Computed values

DFT (r2SCAN) run on interstitial Cl in amorphous In-Ga-Zn-O with an In:Ga:Zn atomic ratio of 5:1:3, charge -1, as a chloride ion, with Cl bonded to Zn at 2.32 Å, In at 2.64 Å, Zn at 2.69 Å, Zn at 2.76 Å (remark: a learned potential made the glass) finished: highest harmonic wavenumber of the defect's atoms, with the host held = 252 cm-1, Bader charge of that Cl = -0.67 e
DFT (r2SCAN) run on Cl_O in amorphous In-Ga-Zn-O (In:Ga:Zn = 5:1:6), charge +1, as a chloride ion, with Cl bonded to Zn at 2.38 Å, Zn at 2.44 Å, Zn at 2.44 Å (remark: a learned potential made the glass) finished: highest harmonic wavenumber of the defect's atoms, with the host held = 227 cm-1, Bader charge of that Cl = -0.65 e
DFT (r2SCAN) run on fluorine substituting for oxygen in amorphous indium gallium oxide with In:Ga = 1:5, net charge +1, twofold-coordinated fluoride, F–Ga distances 1.91 and 2.04 Å (remark: a learned potential made the glass) finished: highest harmonic wavenumber of the defect's atoms, with the host held = 430 cm-1, Bader charge of that F = -0.79 e
DFT (r2SCAN) run on Cl_O in amorphous In-Ga-Zn-O (In:Ga:Zn = 3:2:1), charge +1, as a chloride ion, with Cl bonded to Ga at 2.29 Å, Ga at 2.41 Å, In at 2.93 Å (remark: a learned potential made the glass) finished: highest harmonic wavenumber of the defect's atoms, with the host held = 272 cm-1, Bader charge of that Cl = -0.63 e
DFT (r2SCAN) run on fluorine substituting for oxygen in amorphous indium gallium oxide with In:Ga = 1:1, net charge +1, twofold-coordinated fluoride, F–Ga distances 1.86 and 2.03 Å (remark: a learned potential made the glass; a lower form exists; it settled at another place or with other bonds) finished: highest harmonic wavenumber of the defect's atoms, with the host held = 478 cm-1, Bader charge of that F = -0.79 e
DFT (r2SCAN) run on Cl interstitial in amorphous Ga-Zn-O (Ga:Zn = 1:5), charge -1, as a chloride ion, with Cl bonded to Zn at 2.30 Å, Zn at 2.36 Å (remark: a learned potential made the glass; a lower form exists) finished: highest harmonic wavenumber of the defect's atoms, with the host held = 260 cm-1, Bader charge of that Cl = -0.66 e